Simulation summary

Within PET-OMat-S (machine-learned potential), lapieite (CuNiSbS3) is found to have a volume of 18.9 Å³/atom.